Relaxed structures from a DFT study of these cases:
- an O vacancy with added H near the interface of amorphous HfO2 on amorphous InGaZnO4
- an O vacancy near the interface of amorphous HfO2 on amorphous InGaZnO4

They can include metastable forms and reference structures, such as a clean host or a free molecule. Learned potentials proposed many of the starting structures, and made any amorphous part.

A periodic cell (Ga20HHf40In20O159Zn20, charge +3), relaxed in r2SCAN:
260
Lattice="11 0 0 0 11 0 0 0 26.3517" pbc="T T T"
O 7.932 1.075 0.046
O 6.107 8.414 0.095
In 1.735 9.318 0.283
O 5.2 0.102 0.496
O 4.421 5.745 0.472
Ga 0.81 4.365 0.721
O 3.472 8.287 0.72
O 10.288 5.578 0.789
Zn 5.26 2.058 1.044
In 9.563 2.16 0.971
O 0.231 7.942 1.111
O 7.625 9.813 1.516
Zn 7.004 7.546 1.623
O 7.18 5.466 1.694
O 1.833 5.411 1.938
In 4.87 9.606 1.886
In 9.695 9.59 1.887
O 0.748 10.292 1.868
In 1.87 1.056 1.953
O 0.72 2.857 1.98
Zn 7.29 0.615 2.106
O 3.653 2.168 2.192
Ga 8.996 5.52 2.214
In 3.66 6.631 2.285
O 8.817 7.489 2.282
O 6.652 2.43 2.386
Ga 0.681 6.805 2.5
O 9.288 0.806 2.645
O 9.212 3.667 2.667
Zn 2.934 3.804 2.832
O 5.4 7.779 2.801
O 3.205 10.468 2.847
Zn 6.244 4.231 2.943
O 2.01 7.849 3.155
O 4.517 4.89 3.425
O 5.848 10.885 3.427
O 10.463 5.938 3.6
Ga 1.621 9.636 3.601
Zn 4.229 0.973 3.731
In 0.099 3.859 3.813
Zn 8.144 2.481 3.927
O 10.377 9.281 3.937
O 1.226 0.631 4.103
O 2.007 4.051 4.522
O 7.701 5.989 4.543
In 9.15 7.607 4.514
In 10.184 0.374 4.601
In 5.857 7.216 4.778
O 3.747 6.877 4.926
Ga 6.819 10.393 4.88
O 6.727 3.331 5.04
O 7.337 8.682 4.994
O 8.144 0.714 5.215
O 10.178 2.607 5.171
O 3.747 1.747 5.409
In 3.699 4.834 5.459
O 2.101 9.452 5.452
Ga 7.279 4.835 5.939
In 2.032 0.622 6.095
Zn 5.425 2.183 6.101
Ga 3.063 8.037 6.139
O 5.972 0.077 6.385
O 5.69 5.694 6.36
O 9.955 7.503 6.462
O 10.94 10.735 6.474
Zn 0.432 8.805 6.678
O 4.777 8.516 6.813
Ga 10.665 2.981 6.915
Ga 7.728 0.952 7.081
O 0.161 4.708 7.231
O 1.847 7.413 7.349
O 3.325 4.417 7.43
O 8.394 4.864 7.405
Ga 9.857 6.006 7.471
O 1.01 1.87 7.619
Ga 4.856 10.198 7.564
O 6.514 2.249 7.704
O 3.125 10.785 7.744
O 9.23 2.106 7.758
Zn 5.627 7.026 7.797
Zn 1.785 5.569 7.95
O 8.424 10.519 8.001
In 10.363 0.323 8.436
O 0.663 9.556 8.764
In 7.937 3.374 8.975
Ga 4.3 4.486 9.016
O 7.069 7.339 9
Zn 2.126 2.176 9.11
O 10.355 6.499 9.224
O 5.645 10.611 9.177
O 4.567 6.359 9.256
In 7.599 9.239 9.342
Ga 2.415 10.002 9.301
Zn 5.547 1.605 9.429
O 3.923 2.735 9.591
O 6.141 4.333 9.608
Ga 10.923 8.199 9.772
O 2.387 5.439 9.882
O 3.759 8.962 9.998
O 2.279 0.479 10.362
O 9.991 0.699 10.434
O 7.307 1.875 10.351
Ga 3.275 7.161 10.398
O 9.405 8.87 10.527
O 9.28 3.867 10.554
In 6.346 6.148 10.658
Ga 9.768 5.616 10.764
O 1.434 7.826 10.795
O 1.335 2.773 10.87
Ga 5.02 10.223 11.056
Ga 1.666 4.51 11.29
O 6.863 9.688 11.291
Zn 0.633 0.718 11.415
In 8.236 0.364 11.53
O 8.279 6.344 11.499
O 5.094 1.134 11.593
In 3.256 2.052 11.736
Zn 6.358 2.859 11.789
O 4.521 6.829 11.871
O 0.164 5.324 11.967
O 3.208 4.136 12.284
In 8.582 8.25 12.45
In 9.545 3.093 12.493
O 6.13 4.679 12.464
Ga 1.027 8.243 12.538
O 4.307 9.689 12.678
O 1.038 10.049 12.654
O 10.703 1.484 13.039
O 7.695 1.887 13.041
Ga 4.417 5.293 12.95
O 8.754 10.182 13.231
O 10.448 7.597 13.275
Zn 5.38 8.301 13.346
O 2.508 1.295 13.535
O 2.058 7.101 13.538
O 7.033 7.494 13.568
Zn 2.835 10.401 13.644
Zn 7.468 5.642 13.689
Zn 10.526 10.508 13.752
O 9.17 4.604 13.866
O 0.928 3.895 14.094
Hf 0.294 5.805 14.114
Hf 0.983 2.047 14.616
O 5.34 2.945 14.564
Hf 6.548 1.426 14.714
H 8.165 10.328 14.658
O 4.268 5.7 14.777
O 2.147 9.418 15.241
Hf 3.011 7.502 15.322
O 4.836 8.381 15.279
O 7.798 10.717 15.533
O 5.142 0.227 15.645
O 10.133 2.436 15.592
O 10.9 10.995 15.585
O 7.103 5.187 15.717
O 1.66 5.974 15.706
O 10.14 5.941 15.788
Hf 5.2 4.341 15.917
O 7.665 2.362 15.999
Hf 9.072 4.174 15.984
O 2.032 1.773 16.347
Hf 9.217 0.97 16.55
Hf 5.995 9.232 16.73
O 7.688 7.991 16.764
Hf 0.954 9.731 16.879
Hf 3.887 0.797 17.127
O 3.963 3.245 17.051
O 10.661 8.196 17.241
O 0.033 4.132 17.334
Hf 0.518 6.284 17.339
O 2.333 7.889 17.261
Hf 7.079 6.234 17.704
Hf 1.856 3.209 17.822
O 8.588 4.789 17.806
O 5.343 7.562 17.867
O 4.489 9.951 17.898
O 5.77 4.694 18
O 10.061 10.593 17.969
O 5.598 1.317 18.151
O 2.137 10.719 18.153
O 9.167 2.026 18.276
Hf 8.889 8.78 18.28
O 7.271 10.099 18.355
O 2.079 5.161 18.484
O 3.197 2.009 18.848
Hf 3.573 8.265 18.896
O 0.614 2.211 19.118
Hf 5.105 3.08 19.075
Hf 10.001 3.877 19.188
O 10.652 6.022 19.239
O 8.052 7.134 19.192
Hf 10.021 0.788 19.681
O 1.584 7.957 19.701
Hf 6.463 0.389 19.89
Hf 2.654 0.574 20.132
O 6.851 2.487 20.142
O 9.884 8.657 20.057
O 3.824 6.687 20.158
O 8.595 4.754 20.333
Hf 1.599 5.976 20.333
O 3.498 9.7 20.445
O 4.665 1.188 20.619
O 0.681 10.979 20.635
O 8.371 0.086 20.691
O 4.384 3.864 20.777
O 0.513 4.264 20.772
Hf 9.285 6.603 20.847
O 9.681 2.426 20.89
Hf 0.552 8.989 21.183
O 2.326 2.035 21.539
O 6.118 9.996 21.467
Hf 7.699 3.57 21.728
Hf 4.504 5.663 21.829
O 0.16 6.988 21.779
Hf 0.462 2.614 21.94
O 8.002 7.797 21.854
O 6.494 5.24 22.068
O 2.433 5.819 22.167
Hf 4.234 2.34 22.404
Hf 4.246 9.318 22.368
Hf 7.992 9.756 22.372
O 2.166 8.69 22.514
O 10.107 9.522 22.623
O 8.894 5.464 22.749
O 5.073 7.445 22.824
O 3.987 0.228 22.897
O 6.257 2.489 22.874
O 8.792 2.897 23.345
O 4.132 4.247 23.288
O 0.537 0.954 23.455
Hf 7.243 6.708 23.457
Hf 1.536 7.002 23.528
O 0.507 3.581 23.619
O 8.516 0.116 23.971
O 7.215 8.78 24.04
O 3.311 2.115 24.377
Hf 9.652 4.489 24.44
Hf 10.408 10.503 24.419
O 4.012 9.267 24.548
O 6.112 0.381 24.592
Hf 7.351 2.049 24.615
O 0.074 6.095 24.604
O 2.983 6.377 24.733
O 5.851 5.91 24.803
O 0.636 8.693 24.893
Hf 4.13 0.265 24.978
Hf 1.21 2.067 25.036
O 8.502 6.38 25.117
Hf 3.961 4.368 25.272
Hf 4.592 7.452 25.433
O 8.166 3.698 25.634
O 5.545 3.133 25.79
Hf 7.272 10.052 25.768
O 10.7 3.302 25.926
Hf 10.126 7.333 25.867
O 9.287 9.285 25.883
O 10.837 0.785 25.968
O 2.228 3.717 26.05
O 2.389 0.386 26.155
Zn 6.758 4.891 26.257

A periodic cell (Ga20Hf40In20O159Zn20, charge +2), relaxed in r2SCAN:
259
Lattice="11 0 0 0 11 0 0 0 26.3517" pbc="T T T"
O 7.925 1.061 0.049
O 6.108 8.408 0.094
In 1.744 9.309 0.278
O 5.196 0.103 0.496
O 4.432 5.737 0.468
Ga 0.826 4.365 0.72
O 3.48 8.277 0.715
O 10.301 5.577 0.798
Zn 5.263 2.055 1.042
In 9.547 2.177 0.954
O 0.239 7.938 1.108
O 7.625 9.805 1.518
Zn 7.011 7.549 1.623
O 7.186 5.466 1.698
In 1.869 1.057 1.941
O 1.845 5.415 1.934
In 4.873 9.602 1.878
In 9.699 9.593 1.877
O 0.753 10.289 1.861
O 0.735 2.866 1.985
Zn 7.294 0.613 2.099
O 3.655 2.167 2.186
Ga 9.003 5.522 2.217
In 3.669 6.629 2.278
O 8.824 7.488 2.283
O 6.658 2.433 2.381
Ga 0.687 6.802 2.497
O 9.292 0.811 2.632
O 9.216 3.669 2.667
Zn 2.934 3.8 2.831
O 5.406 7.78 2.799
O 3.207 10.468 2.839
Zn 6.247 4.233 2.947
O 2.012 7.852 3.15
O 4.516 4.888 3.42
O 5.848 10.887 3.418
O 10.469 5.939 3.603
Ga 1.621 9.639 3.594
Zn 4.227 0.97 3.726
In 0.101 3.86 3.814
Zn 8.144 2.485 3.927
O 10.377 9.287 3.929
O 1.225 0.638 4.093
O 2.009 4.058 4.519
O 7.704 5.998 4.546
In 9.155 7.612 4.514
In 10.183 0.38 4.593
In 5.862 7.229 4.782
O 3.751 6.886 4.911
Ga 6.82 10.404 4.874
O 6.724 3.342 5.034
O 7.343 8.694 4.986
O 8.142 0.725 5.209
O 10.176 2.611 5.17
O 3.744 1.753 5.399
O 2.102 9.463 5.441
In 3.698 4.847 5.454
Ga 7.278 4.843 5.942
In 2.026 0.633 6.09
Zn 5.417 2.192 6.104
Ga 3.062 8.046 6.124
O 5.963 0.089 6.37
O 5.686 5.703 6.353
O 9.951 7.51 6.463
O 10.938 10.741 6.464
Zn 0.433 8.809 6.684
O 4.779 8.525 6.796
Ga 10.655 2.992 6.917
Ga 7.72 0.964 7.081
O 0.158 4.718 7.222
O 1.846 7.415 7.325
O 3.32 4.435 7.422
O 8.399 4.866 7.399
Ga 9.854 6.015 7.479
O 1.007 1.882 7.609
Ga 4.848 10.208 7.554
O 6.507 2.257 7.702
O 3.113 10.785 7.734
O 9.22 2.116 7.756
Zn 5.61 7.031 7.798
Zn 1.779 5.58 7.955
O 8.415 10.525 7.989
In 10.359 0.325 8.426
O 0.656 9.548 8.746
In 7.928 3.385 8.989
Ga 4.305 4.5 9.004
O 7.065 7.337 8.982
Zn 2.105 2.188 9.12
O 10.362 6.503 9.227
O 5.636 10.627 9.157
O 4.545 6.375 9.253
In 7.586 9.239 9.33
Ga 2.402 10.008 9.296
Zn 5.528 1.618 9.444
O 3.909 2.756 9.579
O 6.143 4.377 9.559
Ga 10.914 8.208 9.784
O 2.359 5.47 9.882
O 3.752 8.972 9.986
O 2.245 0.482 10.355
O 9.994 0.725 10.408
O 7.281 1.903 10.366
Ga 3.261 7.173 10.409
O 9.389 8.883 10.505
O 9.278 3.88 10.558
In 6.343 6.161 10.662
Ga 9.766 5.628 10.778
O 1.428 7.873 10.813
O 1.328 2.788 10.868
Ga 4.998 10.215 11.05
Ga 1.66 4.523 11.29
O 6.826 9.68 11.262
Zn 0.609 0.685 11.44
In 8.225 0.371 11.491
O 8.279 6.374 11.489
O 5.058 1.129 11.556
In 3.23 2.057 11.744
Zn 6.326 2.821 11.874
O 4.512 6.832 11.866
O 0.172 5.354 11.968
O 3.207 4.146 12.273
In 9.511 3.087 12.501
O 6.126 4.679 12.45
In 8.57 8.287 12.465
Ga 1.02 8.274 12.568
O 4.276 9.687 12.676
O 0.997 10.074 12.71
Ga 4.417 5.301 12.949
O 10.697 1.499 13.034
O 7.697 1.883 13.044
O 8.719 10.23 13.146
O 10.439 7.607 13.281
Zn 5.379 8.339 13.37
O 2.491 1.308 13.54
O 2.066 7.124 13.549
O 7.008 7.485 13.531
Zn 7.469 5.65 13.683
Zn 2.828 10.421 13.674
Zn 10.428 10.527 13.794
O 9.172 4.62 13.855
O 0.928 3.908 14.098
Hf 0.299 5.819 14.116
O 5.388 2.867 14.539
Hf 0.955 2.061 14.62
Hf 6.632 1.323 14.758
O 4.285 5.66 14.781
Hf 3.045 7.498 15.335
O 4.871 8.382 15.311
O 2.164 9.412 15.262
O 5.058 0.229 15.591
O 10.111 2.42 15.574
O 10.883 10.976 15.611
O 7.108 5.213 15.702
O 1.674 5.98 15.705
O 10.151 5.944 15.787
Hf 5.246 4.265 15.875
O 7.641 10.81 15.86
O 7.675 2.444 15.979
Hf 9.064 4.16 15.973
O 2.01 1.775 16.351
Hf 9.175 0.941 16.571
Hf 6.067 9.354 16.692
O 7.699 8.014 16.758
Hf 0.956 9.728 16.88
O 3.994 3.185 17.03
Hf 3.88 0.807 17.105
O 0.039 4.12 17.33
Hf 0.522 6.276 17.328
O 2.363 7.875 17.268
O 10.682 8.191 17.254
Hf 7.053 6.252 17.673
Hf 1.855 3.197 17.827
O 8.589 4.779 17.799
O 5.367 7.557 17.893
O 4.496 9.954 17.856
O 5.783 4.664 17.974
O 10.035 10.581 18.003
O 5.613 1.288 18.154
O 2.137 10.725 18.157
O 9.146 2.013 18.303
Hf 8.878 8.764 18.288
O 2.093 5.147 18.477
O 7.228 10.002 18.501
O 3.198 2.013 18.86
Hf 3.633 8.255 18.862
O 0.603 2.209 19.128
Hf 5.122 3.063 19.055
Hf 9.988 3.87 19.169
O 10.667 6.015 19.237
O 8.068 7.1 19.175
Hf 10.018 0.785 19.694
O 1.603 7.955 19.707
Hf 6.466 0.366 19.918
Hf 2.666 0.552 20.121
O 6.856 2.478 20.148
O 9.884 8.636 20.072
O 3.836 6.672 20.157
O 8.604 4.745 20.341
Hf 1.618 5.977 20.316
O 3.535 9.688 20.435
O 4.668 1.172 20.625
O 0.691 10.966 20.634
O 8.378 0.093 20.733
O 4.405 3.85 20.77
O 0.527 4.267 20.769
Hf 9.295 6.596 20.836
O 9.682 2.429 20.909
Hf 0.564 8.974 21.17
O 2.335 2.021 21.533
O 6.125 9.989 21.507
Hf 7.704 3.552 21.721
Hf 4.514 5.65 21.815
O 0.17 6.977 21.782
Hf 0.478 2.624 21.918
O 8.003 7.783 21.851
O 6.504 5.227 22.071
O 2.444 5.809 22.161
Hf 4.237 2.33 22.393
Hf 4.255 9.307 22.363
Hf 8.01 9.742 22.378
O 2.175 8.68 22.514
O 10.118 9.51 22.633
O 8.908 5.463 22.758
O 5.079 7.432 22.837
O 3.98 0.216 22.898
O 6.256 2.473 22.877
O 4.137 4.238 23.282
O 8.775 2.897 23.364
O 0.546 0.945 23.455
Hf 7.256 6.693 23.452
Hf 1.543 6.991 23.515
O 0.504 3.572 23.614
O 8.523 0.101 23.984
O 7.237 8.759 24.051
O 3.318 2.11 24.377
Hf 9.658 4.481 24.441
Hf 10.42 10.5 24.416
O 4.017 9.258 24.55
O 6.116 0.365 24.591
Hf 7.338 2.046 24.624
O 0.083 6.087 24.606
O 2.99 6.365 24.731
O 5.864 5.893 24.804
O 0.643 8.687 24.894
Hf 4.132 0.257 24.972
Hf 1.214 2.065 25.028
O 8.509 6.359 25.129
Hf 3.973 4.36 25.263
Hf 4.602 7.44 25.418
O 8.192 3.673 25.673
O 5.563 3.122 25.78
Hf 7.281 10.041 25.764
O 10.719 3.307 25.928
Hf 10.135 7.325 25.866
O 9.298 9.279 25.894
O 10.836 0.793 25.968
O 2.243 3.713 26.049
O 2.389 0.378 26.149
Zn 6.78 4.889 26.256

A periodic cell (Ga20Hf40In20O159Zn20, charge +2), relaxed in HSE06:
259
Lattice="11 0 0 0 11 0 0 0 26.3517" pbc="T T T"
O 7.959 1.095 0.05
O 6.109 8.434 0.104
In 1.728 9.327 0.289
O 5.202 0.117 0.516
O 4.398 5.777 0.469
Ga 0.801 4.358 0.719
O 3.464 8.309 0.717
O 10.305 5.593 0.796
In 9.607 2.12 0.985
Zn 5.25 2.069 1.064
O 0.209 7.958 1.115
O 7.668 9.817 1.496
Zn 6.997 7.527 1.619
O 7.184 5.449 1.686
O 1.83 5.409 1.927
In 4.869 9.607 1.876
In 9.702 9.563 1.9
O 0.747 10.292 1.873
In 1.875 1.046 1.959
O 0.725 2.846 1.98
Zn 7.294 0.613 2.089
O 3.636 2.16 2.211
Ga 8.998 5.511 2.204
In 3.65 6.643 2.276
O 8.803 7.473 2.3
O 6.635 2.419 2.422
Ga 0.667 6.792 2.48
O 9.289 0.811 2.662
O 9.222 3.662 2.655
Zn 2.929 3.81 2.825
O 5.391 7.782 2.79
O 3.206 10.457 2.839
Zn 6.248 4.236 2.966
O 1.994 7.841 3.133
O 4.505 4.902 3.418
O 5.858 10.86 3.419
O 10.462 5.925 3.591
Ga 1.629 9.631 3.591
Zn 4.235 0.953 3.73
In 0.093 3.854 3.809
Zn 8.148 2.476 3.93
O 10.346 9.272 3.936
O 1.218 0.616 4.102
O 1.998 4.066 4.509
O 7.686 5.986 4.545
In 9.136 7.592 4.516
In 10.183 0.36 4.603
In 5.859 7.216 4.765
O 3.755 6.906 4.902
Ga 6.821 10.387 4.881
O 6.73 3.34 5.049
O 7.327 8.673 4.985
O 8.146 0.698 5.223
O 10.187 2.604 5.165
O 3.751 1.698 5.417
In 3.668 4.884 5.433
O 2.092 9.452 5.431
Ga 7.268 4.845 5.953
In 2.023 0.608 6.089
Zn 5.429 2.174 6.1
Ga 3.06 8.052 6.123
O 5.683 5.718 6.345
O 5.97 0.065 6.378
O 9.942 7.471 6.449
O 10.929 10.721 6.468
Zn 0.419 8.781 6.678
O 4.758 8.524 6.809
Ga 10.662 2.969 6.914
Ga 7.723 0.94 7.087
O 0.157 4.691 7.243
O 1.837 7.389 7.288
O 3.341 4.439 7.391
O 8.401 4.845 7.396
Ga 9.857 5.988 7.482
O 1.012 1.859 7.593
Ga 4.834 10.205 7.556
O 6.52 2.232 7.706
O 3.093 10.754 7.731
O 9.231 2.094 7.758
Zn 5.577 7.033 7.809
Zn 1.788 5.565 7.96
O 8.406 10.511 8.011
In 10.353 0.297 8.421
O 0.641 9.521 8.743
Ga 4.371 4.465 8.939
In 7.949 3.355 8.992
O 7.009 7.357 9.012
Zn 2.12 2.163 9.104
O 10.328 6.492 9.235
O 5.607 10.617 9.161
O 4.527 6.32 9.257
In 7.583 9.229 9.347
Ga 2.385 9.985 9.299
Zn 5.539 1.604 9.446
O 3.923 2.762 9.544
O 6.184 4.378 9.519
Ga 10.9 8.189 9.789
O 2.287 5.522 9.888
O 3.734 8.948 9.983
O 2.236 0.47 10.343
O 9.99 0.686 10.397
O 7.285 1.897 10.38
Ga 3.251 7.152 10.407
O 9.373 8.856 10.506
O 9.265 3.863 10.583
In 6.335 6.139 10.657
O 1.347 2.788 10.841
Ga 9.753 5.611 10.789
O 1.411 7.896 10.821
Ga 4.992 10.216 11.042
Ga 1.649 4.524 11.273
O 6.825 9.711 11.253
Zn 0.601 0.69 11.435
In 8.23 0.365 11.491
O 5.03 1.141 11.538
O 8.264 6.363 11.484
In 3.214 2.065 11.729
Zn 6.315 2.796 11.889
O 4.512 6.817 11.852
O 0.161 5.335 11.975
O 3.197 4.148 12.253
O 6.11 4.665 12.443
In 9.479 3.082 12.523
In 8.578 8.274 12.464
Ga 1.01 8.28 12.57
O 4.284 9.692 12.668
O 0.993 10.078 12.717
Ga 4.406 5.296 12.938
O 10.695 1.524 13.031
O 7.687 1.863 13.054
O 8.736 10.216 13.123
O 10.437 7.598 13.273
Zn 5.387 8.348 13.378
O 2.487 1.315 13.521
O 7.016 7.49 13.518
O 2.057 7.136 13.554
Zn 7.452 5.649 13.682
Zn 2.823 10.425 13.656
Zn 10.428 10.537 13.797
O 9.155 4.609 13.863
O 0.943 3.92 14.116
Hf 0.31 5.824 14.112
Hf 0.964 2.071 14.616
O 5.4 2.865 14.585
Hf 6.644 1.322 14.787
O 4.282 5.662 14.768
Hf 3.044 7.513 15.337
O 4.873 8.383 15.317
O 2.166 9.417 15.261
O 5.08 0.222 15.616
O 10.134 2.428 15.58
O 10.894 10.981 15.613
O 7.103 5.214 15.711
O 1.676 6.002 15.71
O 10.161 5.939 15.78
Hf 5.238 4.284 15.887
O 7.665 10.817 15.861
O 7.709 2.44 15.984
Hf 9.071 4.161 15.974
O 2.03 1.789 16.343
Hf 9.196 0.947 16.571
Hf 6.067 9.352 16.71
O 7.703 8.019 16.771
Hf 0.967 9.73 16.883
Hf 3.888 0.814 17.116
O 3.991 3.209 17.052
O 0.046 4.127 17.336
Hf 0.517 6.273 17.325
O 2.374 7.895 17.273
O 10.688 8.195 17.256
Hf 7.065 6.253 17.679
Hf 1.864 3.202 17.826
O 8.604 4.794 17.795
O 5.376 7.57 17.899
O 4.505 9.963 17.875
O 5.79 4.672 17.977
O 10.046 10.583 18.002
O 2.149 10.739 18.15
O 5.617 1.302 18.161
O 9.166 2.018 18.301
Hf 8.886 8.773 18.289
O 2.087 5.155 18.474
O 7.237 10.013 18.5
O 3.207 2.018 18.86
Hf 3.639 8.26 18.871
O 0.617 2.213 19.123
Hf 5.125 3.071 19.064
Hf 10.002 3.874 19.172
O 10.677 6.02 19.244
O 8.079 7.11 19.177
Hf 10.029 0.793 19.69
O 1.613 7.964 19.711
Hf 6.474 0.379 19.918
Hf 2.672 0.563 20.123
O 9.889 8.643 20.075
O 6.858 2.488 20.155
O 3.829 6.666 20.152
O 8.614 4.752 20.335
Hf 1.622 5.984 20.314
O 3.538 9.699 20.444
O 4.673 1.184 20.628
O 0.701 10.97 20.628
O 8.386 0.099 20.727
O 4.414 3.856 20.78
O 0.537 4.269 20.772
Hf 9.299 6.605 20.829
O 9.706 2.434 20.889
Hf 0.571 8.979 21.166
O 2.342 2.022 21.542
O 6.138 10.005 21.506
Hf 7.708 3.576 21.721
Hf 4.511 5.658 21.821
O 0.177 6.989 21.777
Hf 0.484 2.63 21.924
O 8.017 7.79 21.859
O 6.502 5.243 22.073
O 2.445 5.82 22.159
Hf 4.248 2.338 22.401
Hf 4.267 9.325 22.369
Hf 8.018 9.746 22.37
O 2.177 8.694 22.516
O 10.126 9.522 22.633
O 8.894 5.457 22.745
O 5.086 7.449 22.802
O 4.01 0.234 22.914
O 6.276 2.492 22.89
O 8.824 2.882 23.315
O 4.138 4.242 23.287
O 0.548 0.956 23.46
Hf 7.247 6.708 23.452
Hf 1.548 7.004 23.507
O 0.513 3.572 23.624
O 8.531 0.116 23.98
O 7.234 8.781 24.043
O 3.312 2.114 24.386
Hf 9.659 4.489 24.414
Hf 10.431 10.501 24.413
O 4.037 9.275 24.546
O 6.129 0.389 24.619
Hf 7.401 2.027 24.585
O 0.09 6.095 24.595
O 2.997 6.392 24.718
O 5.855 5.936 24.813
O 0.655 8.697 24.903
Hf 4.144 0.27 24.987
Hf 1.215 2.074 25.029
O 8.525 6.391 25.102
Hf 3.946 4.388 25.265
Hf 4.594 7.463 25.441
O 8.139 3.716 25.553
O 5.503 3.178 25.841
Hf 10.14 7.334 25.848
Hf 7.299 10.05 25.763
O 10.681 3.299 25.935
O 9.307 9.281 25.863
O 10.858 0.784 25.968
O 2.215 3.728 26.041
O 2.399 0.375 26.163
Zn 6.742 4.863 26.251
